Computed values

orthorhombic Pb₂SeTe (space group Pmm2), +2.4% uniaxial strain along [010] by DFT-HSE06 => longest Pb bond length in the first coordination shell 3.453 Å, mean transverse normal strain -0.216 %